We ran DFT (LDA) on the tetragonal Rb₂RuCl₄Br₂(100) surface [I4/mmm, tetragonal] (14.2 Å film) and found that its magnetic moment is 0.22 μB/atom. When the triclinic Ba₂PN₃(001) surface [P1̄, triclinic] (12.5 Å film) is calculated with DFT-HSE06, the ionization potential is 3.72 eV. When monoclinic Co₄Ni₅Cu [Cm, monoclinic] is calculated with EAM (force field), the V/N is 11.1 Å³ per atom. When the lithium tungstate-IV(001) surface (12.5 Å film) is calculated with DFT-HSE06, the calculated direct gap E_g,dir is 5.502 eV. When the (001) surface of TiTaSb [I4/mmm] (7.1 Å film) is calculated with r2SCAN+SOC, the DOS near E_F (about ±0.2 eV) is 0.654 states/eV per atom. When neutral V_O (site 3 of 4) in monoclinic BaNpP₂O₈ [C2/c, monoclinic] (48-atom cell, from the pure elements) is calculated with DFT-r2SCAN (remark: doubtful: it includes the strain energy of another functional's geometry), the ΔE_f is 4.98 eV. We ran HISS on tetragonal Rb₂TiCl₄Br₂ [I4/mmm, tetragonal] and found that its calculated band gap is 3.66 eV. We ran sX-LDA on Ba2HfS2Se2 [I4/mmm] (remark: doubtful) and found that its m_h* (harmonic average over directions) is 0.787 mₑ.